At the r2SCAN+rVV10 level, AlMe3 adsorbed on zinc-blende ZnS(110), with one H2S for each top Zn, a third of them split into SH and H (coverage 0.82 per nm², intact) shows a shortest adsorbate–surface Al–S distance of 2.48 Å and a largest Al-C bond length change, adsorbed minus free molecule of 0.046 Å.
According to r2SCAN+rVV10, AlMe2Cl adsorbed on a free monolayer of MoS2 (coverage 0.72 per nm², intact) has a shortest adsorbate–surface Al–S distance of 2.73 Å, a largest Al-Cl bond length change, adsorbed minus free molecule of 0.027 Å and a largest Al-C bond length change, adsorbed minus free molecule of 0.010 Å.